First-principles data

According to r2SCAN meta-GGA, an interstitial Ru atom in amorphous SiOC with 9% C and no H (Fermi level at mid-gap) (remark: not checked against measurements; the glass is a bond-switching model) has a most stable charge state of 0.00 e.
At the HSE06 on r2SCAN geometries level, one Bi interstitial in FSG (SiOF) with 7% F (Fermi level at mid-gap) (remark: not checked against measurements; the glass is a bond-switching model) shows a most stable charge state of 1 e.
According to r2SCAN meta-GGA, Cu interstitial in a-ZrO2 (Fermi level at mid-gap) (remark: not checked against measurements; a learned potential made the glass) has a most stable charge state of 1 e.
At the r2SCAN meta-GGA level, K interstitial in a-La2Si2O7 (Fermi level at mid-gap) (remark: not checked against measurements; a learned potential made the glass) shows a most stable charge state of 1 e.
According to PBEsol on r2SCAN geometries, K interstitial in a-Ga2O3 (Fermi level at mid-gap) (remark: not checked against measurements; a learned potential made the glass) has a most stable charge state of 1 e.
At the r2SCAN meta-GGA level, Mo interstitial in a-In2O3 (Fermi level at mid-gap) (remark: not checked against measurements; a learned potential made the glass; the cell was lower at charge +5, which isn't counted) shows a most stable charge state of 6 e.
According to HSE06 on r2SCAN geometries, Si on Al's site at the threading mixed (a+c) dislocation in AlN (P63mc) (Burgers vector 1/3⟨11-23⟩, line along [0001], glide plane (1-100), lowest core structure found, one defect per 10.0 Å of line) (remark: not checked against measurements) has a most stable charge state (at the core, Fermi level at mid-gap) of 1 e, a most stable charge state (in the bulk, Fermi level at mid-gap) of 1 e and a transition level above the bulk valence band (+1/-1, at the core) of 3.52 eV.
According to HSE06 on r2SCAN geometries, one extra Li atom in amorphous SiC:H containing 42% H (Fermi level at mid-gap) (remark: not checked against measurements; the glass is a bond-switching model) has a most stable charge state of 1 e.
At the r2SCAN+rVV10 on r2SCAN geometries level, an extra Cu atom in low-density amorphous SiO2 (Fermi level at mid-gap) (remark: not checked against measurements; the glass is a bond-switching model) shows a most stable charge state of 1 e.
At the DD-PBE0 on r2SCAN geometries level, Mo interstitial in a-HfAl2O5 (Fermi level at mid-gap) (remark: not checked against measurements; a learned potential made the glass; a higher charge may be more stable) shows a most stable charge state of 3 e.
At the HSE06 on r2SCAN geometries level, an extra Rb atom in amorphous Al2O3 (Fermi level at mid-gap) (remark: not checked against measurements; a learned potential made the glass) shows a most stable charge state of 1 e.
At the HSE06 on r2SCAN geometries level, an extra In atom in amorphous SiO2 with one OH group to six Si (Fermi level at mid-gap) (remark: not checked against measurements; the glass is a bond-switching model) shows a most stable charge state of 1 e.
At the HSE06 on r2SCAN geometries level, a single Zn interstitial in bond-switching amorphous SiO2 of ordinary density (Fermi level at mid-gap) (remark: not checked against measurements; the glass is a bond-switching model; no lower charge was tried) shows a most stable charge state of 0.00 e.
At the r2SCAN+rVV10 on r2SCAN geometries level, an extra K atom in amorphous Zn2SiO4 (Fermi level at mid-gap) (remark: not checked against measurements; a learned potential made the glass) shows a most stable charge state of 1 e.
At the r2SCAN+rVV10 on r2SCAN geometries level, K interstitial in a-Nb2O5 (Fermi level at mid-gap) (remark: not checked against measurements; a learned potential made the glass) shows a most stable charge state of 1 e.
At the DD-PBE0 on r2SCAN geometries level, Ir interstitial in a-SiO2 (Fermi level at mid-gap) (remark: not checked against measurements; a learned potential made the glass) shows a most stable charge state of 1 e.
At the HSE06 on r2SCAN geometries level, Be interstitial in a-InGaZnO4 (Fermi level at mid-gap) (remark: not checked against measurements; a learned potential made the glass) shows a most stable charge state of 2 e.
According to HSE06 on r2SCAN geometries, V_C at the a-type TED in SiC (P6_3mc, #186) (4H polytype, Burgers vector 1/3⟨11-20⟩, line along [0001], glide plane (1-100), lowest core structure found, one defect per 10.1 Å of line) (remark: not checked against measurements) has a most stable charge state (at the core, Fermi level at mid-gap) of 0.00 e, a most stable charge state (in the bulk, Fermi level at mid-gap) of 2 e, a transition level above the bulk valence band (+1/0, at the core) of 1.03 eV, a transition level above the bulk valence band (+2/+1, in the bulk) of 1.64 eV, a transition level above the bulk valence band (+1/0, in the bulk) of 1.69 eV and a transition level above the bulk valence band (0/-2, in the bulk) of 2.76 eV.
According to HSE06 on r2SCAN geometries, Li interstitial in a-Zr2Al2O7 (Fermi level at mid-gap) (remark: not checked against measurements; a learned potential made the glass) has a most stable charge state of 1 e.
At the DD-PBE0 on r2SCAN geometries level, an extra Li atom in amorphous SiO2 with one OH group to six Si (Fermi level at mid-gap) (remark: not checked against measurements; the glass is a bond-switching model) shows a most stable charge state of 1 e.
At the r2SCAN+rVV10 on r2SCAN geometries level, K interstitial in hydrogenated amorphous silicon (a-Si:H, 10 at.% H) (Fermi level at mid-gap) (remark: not checked against measurements; a learned potential made the glass) shows a most stable charge state of 1 e.
At the r2SCAN+rVV10 on r2SCAN geometries level, Ga interstitial in hydrogenated amorphous silicon (a-Si:H, 10 at.% H) (Fermi level at mid-gap) (remark: not checked against measurements; a learned potential made the glass; the cell was lower at charge 0, which isn't counted) shows a most stable charge state of 1 e.
According to HSE06 on r2SCAN geometries, S_i at the interstitial-type Frank partial in Si (Fd-3m, #227) (Burgers vector 1/3⟨111⟩, line along ⟨110⟩, fault plane (111), core structure: 5/7 ring, with every atom fourfold, one defect per 15.4 Å of line) (remark: not checked against measurements) has a most stable charge state (at the core, Fermi level at mid-gap) of 0.00 e and a most stable charge state (in the bulk, Fermi level at mid-gap) of 0.00 e.
At the HSE06 on r2SCAN geometries level, Cu interstitial in a-La2Si2O7 (Fermi level at mid-gap) (remark: not checked against measurements; a learned potential made the glass) shows a most stable charge state of 1 e.